{"compound": "one Hf atom on free-standing monolayer InSe with one Se vacancy in the upper face", "method": "r²SCAN+rVV10", "remark": "not checked against measurements; may not be converged; the atom pulls one of the sheet's from its place; a trap on the path costs more to leave; the highest hop lies on one face, not in the crossing", "barrier to pass through the sheet from where it lands (from above) [eV]": 0.38, "barrier to pass through the sheet from where it lands (from below) [eV]": 0.79}
{"compound": "Ag adatom on suspended single-layer 1H-MoS2 with a single Re_Mo substitution", "method": "RPBE on r²SCAN+rVV10 geometries", "remark": "not checked against measurements", "barrier to pass through the sheet from where it lands [eV]": 6.01}